Relaxed structures from a DFT study of Ga on Si's site near the interface of Si3N4 on the polar faces of Al0.25Ga0.75N

They can include metastable forms and reference structures, such as a clean host or a free molecule. Learned potentials proposed many of the starting structures, and made any amorphous part.

A periodic cell (Al40Ga111H42N292Si99, charge +1), relaxed in HSE06:
584
Lattice="11.0371 11.4701 0 -11.9201 11.4701 0 -0.3003 -0.2072 23.7841" pbc="T T T"
H -4.194 10.311 0.019
H 7.321 10.277 0.043
N 0.045 6.625 0.544
N -1.719 12.662 0.474
N 9.752 12.658 0.475
N -0.398 18.089 0.541
N -2.3 4.406 0.682
N 4.286 11.115 0.71
N 3.422 14.147 0.74
N -2.738 15.865 0.679
N 0.747 3.511 0.846
N 2.126 8.897 0.84
N -0.915 9.674 0.826
N -7.175 11.069 0.774
N -4.931 13.446 0.803
N 6.566 13.436 0.775
N -8.095 14.175 0.839
N 0.329 14.97 0.824
N -5.827 16.49 0.768
N 5.665 16.493 0.783
N 1.684 20.358 0.849
N -1.357 21.14 0.833
N -3.168 7.37 0.922
N -6.231 8.037 0.917
N 5.246 8.039 0.933
N 1.191 11.878 0.937
N -3.613 18.835 0.925
N 3.103 5.8 0.959
N -4.009 10.416 1.005
N 7.48 10.409 1.027
N -10.286 11.874 0.963
N 2.672 17.265 0.953
Ga -3.178 13.958 1.244
Ga -1.335 7.854 1.34
Al -2.228 10.962 1.317
Al 9.258 10.96 1.336
Ga 8.308 13.967 1.251
Ga -1.776 19.316 1.342
Al 0.407 1.668 1.363
Ga -0.523 4.868 1.403
Ga 1.795 7.046 1.383
Al 0.837 10.185 1.419
Ga -5.383 11.739 1.423
Ga 6.102 11.739 1.417
Ga -8.559 12.353 1.442
Ga 2.911 12.374 1.413
Al -0.037 13.137 1.354
Ga 5.254 14.645 1.371
Ga -6.236 14.654 1.403
Ga 2.168 15.538 1.412
Ga -0.954 16.323 1.389
Ga -4.079 17.032 1.446
Ga 1.356 18.506 1.374
Al 0.399 21.647 1.43
Ga 2.578 4.09 1.462
Ga -3.633 5.574 1.455
Al 4.764 6.261 1.463
Ga -4.488 8.627 1.547
Ga -7.576 9.321 1.498
Ga 3.905 9.351 1.469
Al 4.33 17.734 1.457
Ga 6.993 8.62 1.565
N -2.251 10.933 3.233
N 9.231 10.934 3.248
N 0.357 1.752 3.277
N -0.512 4.845 3.313
N -1.374 7.838 3.297
N 0.863 10.074 3.325
N -0.082 13.219 3.266
N -3.127 13.982 3.251
N 8.351 13.983 3.253
N 5.223 14.783 3.335
N -0.95 16.308 3.301
N -1.818 19.306 3.3
N 0.42 21.538 3.335
N 2.575 4.054 3.407
N -3.647 5.545 3.373
N 4.827 6.327 3.381
N 1.737 7.111 3.374
N -7.579 9.316 3.422
N 3.901 9.329 3.4
N -5.393 11.671 3.37
N 6.084 11.671 3.362
N -8.426 12.421 3.386
N 3.053 12.424 3.361
N -6.26 14.791 3.36
N 2.145 15.511 3.37
N -4.092 17.013 3.37
N 4.388 17.795 3.374
N 1.295 18.573 3.368
N -4.528 8.609 3.454
N 6.952 8.609 3.467
Al 3.043 5.827 3.927
Ga -0.931 9.645 3.93
Ga -10.233 11.911 3.918
Ga 1.248 11.914 3.91
Ga -1.821 12.708 3.937
Ga 9.658 12.71 3.948
Ga -4.922 13.48 3.925
Ga 6.555 13.48 3.924
Ga 0.373 14.985 3.949
Ga -2.713 15.752 3.949
Al 2.604 17.287 3.907
Ga -1.372 21.111 3.94
Ga 0.804 3.518 3.967
Ga -2.273 4.285 3.955
Ga -0.031 6.607 3.997
Ga -3.146 7.34 3.983
Al -6.261 8.074 4.015
Al 5.213 8.081 4.013
Al 2.143 8.855 3.991
Ga -4.025 10.432 3.969
Ga 7.453 10.433 3.975
Ga -7.133 11.139 4.035
Ga 4.342 11.145 4.029
Ga -8.018 14.222 3.989
Ga 3.467 14.22 3.976
Al -5.83 16.524 3.981
Al 5.649 16.519 3.967
Ga -0.471 18.07 3.989
Ga -3.587 18.806 3.987
Al 1.7 20.316 3.997
N 2.558 17.306 5.838
N -1.382 1.227 5.899
N 0.776 3.546 5.921
N -2.226 4.3 5.902
N 3.001 5.845 5.854
N -0.03 6.559 5.945
N -3.143 7.358 5.917
N -6.285 8.125 5.894
N 5.191 8.133 5.895
N -9.313 8.848 5.896
N 2.168 8.852 5.895
N -0.943 9.649 5.88
N -4.056 10.454 5.919
N 7.42 10.457 5.928
N -10.225 11.929 5.889
N 1.253 11.93 5.882
N -1.823 12.696 5.888
N -4.933 13.428 5.897
N 6.544 13.426 5.895
N -8.026 14.22 5.93
N 3.455 14.218 5.917
N 0.338 15.013 5.906
N -2.668 15.771 5.901
N -5.812 16.517 5.868
N 5.667 16.507 5.853
N -0.474 18.028 5.939
N -3.587 18.833 5.923
N -1.387 21.12 5.891
N -7.11 11.127 5.984
N 4.367 11.129 5.982
Ga -2.72 2.502 6.507
Ga 2.571 4.053 6.522
Al -0.496 4.802 6.525
Ga -3.607 5.556 6.498
Ga -6.704 6.315 6.509
Ga 4.774 6.326 6.52
Al 1.722 7.096 6.492
Ga -1.366 7.873 6.535
Ga -4.502 8.643 6.504
Ga 6.973 8.647 6.511
Al -7.583 9.362 6.52
Al 3.893 9.364 6.527
Ga -10.644 10.144 6.544
Ga 0.831 10.146 6.541
Ga -2.268 10.916 6.539
Ga 9.209 10.917 6.548
Al -5.372 11.682 6.527
Al 6.103 11.685 6.532
Ga -0.057 13.208 6.545
Ga -3.159 13.967 6.505
Ga -6.252 14.727 6.529
Ga 5.224 14.727 6.528
Ga 2.13 15.517 6.515
Al -0.933 16.27 6.514
Ga -4.044 17.031 6.504
Al 1.283 18.56 6.483
Ga -1.808 19.341 6.538
Ga 0.39 1.739 6.551
Ga -8.466 12.433 6.561
Ga 3.008 12.437 6.557
N -2.728 2.511 8.447
N -0.49 4.793 8.422
N -3.656 5.553 8.435
N 1.724 7.099 8.384
N -4.533 8.627 8.447
N -7.556 9.33 8.41
N 3.92 9.327 8.422
N -5.384 11.688 8.431
N 6.087 11.693 8.441
N -3.166 13.974 8.446
N -0.925 16.262 8.41
N -4.091 17.037 8.445
N 1.285 18.566 8.374
N 0.425 1.708 8.519
N 2.614 4.016 8.483
N -6.651 6.313 8.471
N 4.828 6.329 8.486
N -1.376 7.91 8.477
N 6.942 8.637 8.465
N -10.631 10.193 8.516
N 0.841 10.19 8.513
N -2.269 10.916 8.49
N 9.206 10.922 8.505
N -8.495 12.474 8.523
N 2.973 12.475 8.518
N -0.03 13.174 8.514
N -6.29 14.758 8.486
N 5.184 14.754 8.486
N 2.172 15.475 8.477
N -1.821 19.381 8.483
Ga -2.283 4.315 9.033
Ga -0.041 6.605 9.029
Ga -3.169 7.359 9.016
Al -6.255 8.09 9.021
Al 5.224 8.099 9.047
Ga -2.716 15.78 9.012
Al -5.816 16.505 9.042
Ga -0.478 18.073 9.018
Ga -3.611 18.845 9.033
Ga -1.386 1.257 9.086
Ga 0.846 3.524 9.126
Al -5.375 5.029 9.054
Ga 3.019 5.822 9.092
Ga -9.323 8.858 9.103
Ga 2.145 8.86 9.111
Ga -4.054 10.41 9.08
Ga 7.418 10.423 9.09
Ga -7.168 11.135 9.059
Ga 4.294 11.138 9.055
Ga -1.834 12.707 9.098
Ga -4.941 13.47 9.082
Ga 6.536 13.481 9.085
Al -8.023 14.231 9.098
Al 3.455 14.226 9.107
Ga 0.403 14.985 9.12
Ga 2.58 17.284 9.08
Ga -0.924 9.694 9.187
Al -10.201 11.927 9.16
Al 1.265 11.925 9.155
Ga -1.356 21.166 9.182
N -3.141 7.379 10.925
N -6.266 8.088 10.908
N -2.72 15.787 10.934
N -5.797 16.472 10.933
N -0.46 18.118 10.942
N -1.397 1.339 11.017
N -2.288 4.319 10.961
N -5.354 4.988 10.952
N 2.969 5.857 11.043
N -0.02 6.645 10.955
N 5.226 8.105 10.962
N -4.052 10.415 11.043
N -7.215 11.05 11
N 4.233 11.05 10.992
N -1.859 12.77 11.042
N -8.019 14.241 10.999
N 3.462 14.227 11.014
N 2.523 17.312 11.024
N -3.596 18.885 10.966
N 0.828 3.515 11.124
N -9.301 8.81 11.072
N 2.164 8.812 11.084
N 7.414 10.448 11.079
N -10.233 11.928 11.085
N 1.217 11.919 11.069
N -4.886 13.453 11.053
N 6.593 13.462 11.058
N 0.38 14.97 11.117
N -0.934 9.754 11.208
N -1.36 21.232 11.196
Ga -0.515 4.87 11.528
Ga -6.696 6.275 11.541
Ga -0.947 16.339 11.512
Ga -4.059 17.083 11.538
Al 0.364 1.729 11.63
Al -2.697 2.588 11.582
Ga -3.626 5.622 11.589
Ga 4.787 6.271 11.552
Ga -1.388 7.9 11.603
Ga -4.497 8.6 11.559
Ga 6.987 8.645 11.579
Al -7.551 9.267 11.592
Al 3.903 9.278 11.611
Ga -5.458 11.64 11.588
Ga 5.964 11.683 11.56
Al -0.097 13.184 11.636
Al -3.139 14.051 11.56
Ga -6.252 14.699 11.619
Ga -1.807 19.38 11.61
Al 1.663 7.078 11.684
Ga -2.355 11.034 11.747
Ga 9.168 11.073 11.696
Ga -8.444 12.44 11.699
Ga 2.991 12.435 11.719
Ga 5.223 14.689 11.661
Al 1.233 18.543 11.665
Ga 2.61 4.067 11.78
Ga 2.164 15.531 11.774
Ga -10.531 10.123 11.86
Ga 0.92 10.126 11.863
H 0.241 1.539 13.21
H -0.207 12.995 13.218
H 3.101 12.531 13.295
H -8.21 12.599 13.284
N -2.598 2.95 13.407
N -6.453 6.113 13.43
N 5.043 6.1 13.443
N -4.499 8.292 13.449
N -5.829 11.498 13.422
N 5.576 11.538 13.409
N -2.996 14.422 13.365
N -1.123 16.664 13.437
N -3.857 17.237 13.436
N -0.7 5.193 13.457
N -3.413 5.777 13.507
N -1.495 7.814 13.496
N -7.422 8.694 13.546
N 0.974 18.612 13.54
N -1.89 19.272 13.5
N 1.377 7.157 13.56
N 4.002 8.696 13.569
N 8.672 11.579 13.631
N 2.523 15.764 13.646
N 2.963 4.293 13.66
N 6.99 8.387 13.651
N -6.347 14.613 13.726
N -9.919 9.826 13.814
N 1.53 9.843 13.841
N -2.907 11.491 13.802
N 5.159 14.567 13.821
H -0.033 4.529 13.878
Si -2.349 4.57 13.944
H -7.213 9.627 13.935
H -5.373 14.855 13.937
Si -2.775 16.037 13.9
H -0.471 15.987 13.862
Si -3.09 7.42 14.008
Si -5.988 7.622 14.031
H 4.218 9.616 13.982
H 6.137 14.831 13.983
Si -0.231 6.834 14.116
Si 5.362 7.599 14.116
Si -0.618 18.288 14.124
Si -3.436 18.79 14.055
H 9.326 11.004 14.207
Si 7.031 11.12 14.204
Si -7.356 16.115 14.219
Si 4.126 16.138 14.197
H 0.463 2.646 14.305
Si 2.326 8.363 14.345
H 0.023 14.145 14.31
Si 1.946 19.818 14.306
H -2.167 11.002 14.354
Si -4.527 11.204 14.486
Si -6.318 12.826 14.45
Si 8.449 13.151 14.541
N 7.099 9.506 14.633
Si 5.215 12.731 14.62
Si -3.091 13.212 14.558
N 0.561 3.397 14.998
N 0.126 14.889 15.009
Si 2.179 3.913 15.12
Si -10.604 10.584 15.114
Si 0.875 10.637 15.133
N -4.666 12.871 15.148
Si 1.749 15.407 15.118
N 6.918 12.603 15.186
N -10.41 12.256 15.396
N 1.055 12.312 15.4
N -0.833 10.685 15.538
N -1.275 22.109 15.524
N -2.276 4.315 15.61
N -2.711 15.817 15.57
N -5.791 7.676 15.744
N -3.014 7.87 15.716
N -8.564 14.211 15.711
N 2.962 14.253 15.69
N -3.366 18.948 15.731
N -1.364 1.839 15.765
N 5.517 7.648 15.771
N -4.891 10.195 15.789
N -7.266 11.954 15.768
N -1.833 13.346 15.755
N -0.389 6.788 15.87
N 4.262 16.392 15.905
N -0.738 18.23 15.882
Si -0.851 3.461 16.015
N -8.67 8.05 15.998
N 4.161 11.973 15.994
Si -1.304 14.963 16.018
N -7.218 16.293 15.954
N 2.742 8.087 16.056
Si -0.57 12.312 16.142
Si -8.909 12.648 16.144
H -2.912 16.625 16.142
Si -0.11 0.783 16.153
H -2.41 5.113 16.215
N 1.946 5.26 16.249
Si 2.522 12.736 16.178
Ga 7.114 8.491 16.271
Si -4.445 8.605 16.288
N 1.531 16.708 16.29
Si -1.669 7.596 16.745
Si -7.105 7.963 16.735
H 6.221 13.79 16.67
Si 4.307 7.969 16.819
N -10.237 9.987 16.75
N 1.241 10.073 16.786
Si -6.215 10.88 16.773
Si -7.397 14.804 16.849
Si 4.165 14.897 16.76
Si -2.061 18.947 16.76
H -5.513 13.531 16.947
Si 0.486 5.742 17.006
Si 3.032 16.908 17.047
Si 0.079 17.198 17.034
Si 3.439 5.392 17.053
Si -0.856 21.629 17.14
Si -0.414 10.232 17.156
Si -8.987 9.158 17.444
N -7.255 9.6 17.368
N 5.537 14.104 17.36
N -0.417 4.204 17.468
Si 2.385 9.121 17.484
Si 4.729 11.149 17.539
N -0.846 15.674 17.478
N 4.121 9.552 17.574
N -6.245 13.825 17.598
H -4.661 6.078 17.679
H -5.092 17.53 17.698
N -1.184 8.924 17.798
N -9.351 12.825 17.789
N 2.01 12.989 17.787
N -1.676 20.352 17.784
N -0.208 0.265 17.87
N -2.066 6.443 17.935
N -0.619 11.813 17.866
N 4.024 6.687 17.991
N -4.402 8.778 18.006
N -5.08 11.592 18.036
N 6.481 11.634 17.985
N 3.164 15.505 18.04
N -2.481 17.849 17.991
N 3.617 18.218 17.953
N 3.484 4.005 18.069
N 7.038 8.838 18.08
H 1.351 12.309 18.141
H -2.506 2.1 18.18
H -9.901 12.084 18.196
N 0.604 6.723 18.446
N 0.165 18.204 18.464
Si -3.54 6.025 18.63
H -3.207 13.624 18.591
Si -4.108 10.368 18.733
Si -3.973 17.435 18.654
Si 7.292 10.381 18.8
Si 5.692 13.073 18.767
Si -9.254 14.192 18.806
Si 2.179 14.343 18.785
Si -1.43 3.888 18.91
Si -1.849 15.354 18.919
N -1.847 2.192 18.953
Si -6.028 12.731 19.017
N -2.286 13.681 19.011
N 4.364 11.953 19.066
N -3.12 4.467 19.2
Si -0.913 6.503 19.229
N -9.374 8.842 19.187
N 2.048 8.794 19.211
N -3.576 15.87 19.205
Si 9.884 12.132 19.299
Si -1.568 12.164 19.296
Si -1.342 17.977 19.264
N -2.496 10.671 19.365
N 8.909 10.65 19.427
Si -1.361 9.299 19.503
Si -1.85 20.751 19.487
Si -4.976 8.144 19.571
Si 6.494 8.098 19.554
Si 4.247 6.122 19.67
Si 3.822 17.808 19.672
N 1.291 3.009 19.835
Si 1.588 7.216 19.814
N -6.959 11.39 19.807
N 0.749 14.527 19.779
Si 1.162 18.735 19.798
N -0.556 4.964 19.938
N -8.108 13.739 19.979
N -6.495 16.296 20.027
N -1.01 16.451 19.966
N 4.983 16.482 20.044
N -3.972 6.877 20.094
N -6.586 7.961 20.124
N 3.155 14.005 20.14
N 5.904 14.092 20.126
N 2.127 17.335 20.127
N -4.416 18.32 20.092
N 2.539 5.799 20.15
N 4.915 7.709 20.221
N -1.563 7.771 20.178
N -4.833 9.768 20.173
N 6.432 9.758 20.227
N -2.02 19.237 20.193
Si -4.387 4.182 20.3
N 1.756 11.779 20.3
N -5.51 13.897 20.251
Si -4.812 15.476 20.299
Si -9.78 10.053 20.422
Si 1.721 10.06 20.385
N -9.807 11.778 20.363
Si 3.373 12.352 20.388
N -0.491 21.352 20.421
Si 1.108 4.624 20.485
N -0.014 9.897 20.465
Si 0.649 16.131 20.487
Si -7.011 14.769 20.642
Si 4.411 14.957 20.591
Si -6.699 9.749 20.652
Si -8.171 12.175 20.659
Si 1.104 1.584 20.913
Si 0.715 13.072 20.866
N -0.528 0.932 21.004
Si 4.78 9.231 20.995
H -0.371 10.717 20.971
N -0.901 12.395 20.997
H -0.849 22.151 20.952
Si -2.778 7.379 21.323
Si -3.23 18.818 21.318
N 0.709 7.343 21.423
H 0.172 8.207 21.366
N 0.253 18.823 21.411
H -0.304 19.675 21.354
N -8.348 9.892 21.518
N 3.211 9.85 21.451
Si -4.214 10.095 21.771
Si 7.241 10.069 21.783
N -4.122 4.349 22.036
N -3.531 11.744 22.015
N -4.569 15.763 22.036
N 8.173 8.722 22.143
N 7.878 11.727 22.057
N 3.774 12.405 22.101
N 0.755 4.807 22.194
N -1.93 6.03 22.22
N -3.273 8.745 22.175
N 0.338 16.289 22.2
N -2.38 17.488 22.226
N -5.949 10.153 22.254
H -4.337 12.308 22.302
N -7.869 12.398 22.333
N -7.409 15.084 22.283
N 4.129 15.138 22.274
Si -1.693 1.24 22.394
N 1.649 2.277 22.402
N -1.386 3.02 22.39
H 5.473 6.107 22.384
H -5.982 6.164 22.429
N 5.528 9.967 22.412
Si -2.092 12.714 22.381
N 1.259 13.746 22.359
N -1.796 14.489 22.381
Si -0.168 6.226 22.512
H 7.108 12.254 22.487
Si -0.61 17.697 22.509
Si -2.515 4.406 22.695
Si 4.084 10.866 22.748
Si -2.956 15.855 22.691
Si -7.433 10.82 22.809
Si 3.04 13.862 22.782
Si -6.151 16.192 22.8
Si 5.348 16.241 22.82
Si 0.354 3.329 22.909
Si -8.513 13.865 22.905
Si -0.05 14.791 22.887
H 1.869 8.66 23.604
H -1.268 9.447 23.588
H 1.451 20.143 23.613
H -1.695 20.923 23.595
H -3.522 7.322 23.697
H -6.502 7.881 23.682
H 5.005 7.872 23.702
H -3.97 18.78 23.7
